- elementary step Mo(NH2)(CO)3* → Mo(CO)3* + NH2* on the Mo/N termination of β-Mo2N(001): harmonic transition-state theory on rev-vdW-DF2 (remark: this method missed its lab check on barriers; a ligand is bound by another atom than usual) 300 °C reverse rate constant per site at unit coverages, log10(k/s⁻¹) 9.2
- the reaction HCOOH* → CHOH* + O* on Ru(0001) precovered with 1.3 (Cp) per nm², 1.59 nm² cell: harmonic transition-state theory on r2SCAN+rVV10//rev-vdW-DF2 (remark: the same calculation in rev-vdW-DF2 missed its lab check on clean surfaces' barriers; an adsorbed state may be short-lived) 300 °C reverse rate constant per site at unit coverages, log10(k/s⁻¹) -0.2